First-principles data

r²SCAN+rVV10 predicts that the ligand transfer F* + AlCl3 → Cl* + AlFCl2, which hands Cl to a top Al atom (originally bonded to 3 O and 3 F) on fluorinated (0001)-oriented alpha-phase Al2O3, fluorine areal density 15.3×10¹⁴ cm⁻² (surface unit cell of 1.37 nm²) (remark: not checked against measurements) has a ΔE_ads before reaction (negative if bound) of -0.41 eV and an overall reaction energy for the lowest-energy surface structure found, separated reactants to separated products of 0.92 eV.

r²SCAN+rVV10//rev-vdW-DF2 gives an adlayer of CH3O on Al/Co-terminated CoAl(110) (0.91 nm² cell) (remark: not checked against measurements; the surface itself rearranges; the energy of spin polarization is rev-vdW-DF2's; the program warned about an electronic state; the slab's lower magnetic state isn't used) an average formation energy per adsorbate at a coverage of 12.1 nm⁻², relative to gas-phase CH4, H2O and H2 of 0.75 eV.

HSE06//r²SCAN+rVV10 predicts that hydroxyl-terminated m-HfO2 (-111), 2.3 terminal plus 2.3 bridging OH per nm², at a HCl coverage of 0.8 per nm² (surface unit cell of 1.31 nm²) has a ΔV_vac relative to the unmodified surface, referenced to the bulk-like potential in the slab interior of 0.26 eV.

DD-r²SCAN predicts that Cl_C in 4H-SiC (most favourable atomic arrangement for each defect charge) (remark: not checked against measurements) has a min eig(Pij), elastic dipole tensor, q = +2, EF − E_VBM = 0 (positive for expansion) of 9.5 eV, an elastic dipole tensor, middle principal component, q = +2, EF at VBM, positive if the defect expands the lattice of 18.6 eV and a maximum eigenvalue of the elastic dipole tensor Pij for q = +2 and EF = E_VBM (positive = expansive) of 20.8 eV.

r²SCAN+rVV10 gives Pca2₁ Hf0.5Zr0.5O2 with 6.25% La on cation sites, compensated by vacancies on 1.56% of O sites (biaxially strained (+2%) (111) film, single Hf15Zr15La2O63 SQS, coherent polarization reversal through the tetragonal structure) (remark: the tetragonal structure is distorted) a saddle-point volume per cation site of 34.74 Å³ and a calculated bandgap energy (at the transition state) of 3.80 eV.

r²SCAN+rVV10 predicts that an S atom (in CH3O3S; bonded to 3 O and C) of the adsorbed product of the step OH* + MeSO3H → O3SMe* + H2O on hydroxylated monoclinic ZrO2(-111) surface (4.5 bridging OH/nm²) (coverage = 0.75/nm2) (remark: the product may have lower forms) has a shortest S–O bond length of 1.46 angstrom, a distance from S to its farthest bonded O neighbor of 1.49 angstrom, a d_S-C of 1.76 angstrom and a height along the surface normal, measured from the adsorbate-free slab's topmost heavy atom of 1.1 angstrom.

HSE06 hybrid DFT predicts that GeO2/Ge(001) interface with a nearby oxygen vacancy (a-GeO2, 3.5 Å from interface 2, 2-Ge-bonded site, EF at Ge VBM, chemical potential from the O2 molecule) (remark: one site in one model; not checked against measurements) has a ΔEf, charge state +2 of 5.18 eV, a ΔEf, charge state +1 of 4.76 eV, a ΔEf, charge state 0 of 3.79 eV, a ΔEf, charge state -1 of 4.74 eV and a ΔEf, charge state -2 of 6.03 eV.

HSE06 + Boltzmann transport with a constant mean free path predicts that Ru2CaAs2 in I4/mmm, #139 (r²SCAN geometry) (remark: the same calculation in r2SCAN missed its lab check) has an ordinary Hall coefficient R0 at 295 K in a weak field parallel to a (negative for electron-like carriers) of 2.75 ×10⁻¹⁰ m³/C, an ordinary Hall coefficient R0 in the low-field limit (T = 295 K, H ∥ c, negative for electrons) of -4.57 ×10⁻¹⁰ m³/C and an ordinary RH at 295 K (low-field limit, directional average, negative if electron-like) of 0.312 ×10⁻¹⁰ m³/C.